Simulation summary

Formula; Case; Functional; Result
intermediate in the aqueous cleavage of the Si-N bond of SiCl(OH)2-NHSiH3 (a cluster model of nitride with leftover Cl) by F⁻; "3 further explicit waters, etchant at 1 mol/L, associative path; at this point: adduct"; ωB97M-V/SMD//B3LYP-D4; "WBI(Si–N_leaving) 0.75; IAO atomic charge at the Si centre 1.79 e; leaving-nitrogen IAO charge -1.18 e; Wiberg bond index of the newly formed Si–F bond 0.47"
third intermediate in the aqueous cleavage of the Si-N bond of Si(NHSiH3)2(NH2)-NH2 (a cluster model of silicon nitride) by water (helped by H3PO4); "3 further explicit waters, etchant at 1 mol/L, associative path; at this point: adduct"; ωB97M-V/SMD//B3LYP-D4; "WBI(Si–N_leaving) 0.45; IAO atomic charge at the Si centre 1.70 e; leaving-nitrogen IAO charge -0.75 e"